| Crystal | Symmetry | Case | Functional | Cleavage energy [J m-2] |
|---|---|---|---|---|
| hexagonal indium(II) sulfide | P63/mmc, hexagonal | freestanding sheet, 3-layer stack | PBE+D3(BJ) | 0.29 |
| gray arsenic | - | freestanding sheet, layer count 1 | MACE-MPA-0+D3(BJ) (machine-learned potential) | 0.72 |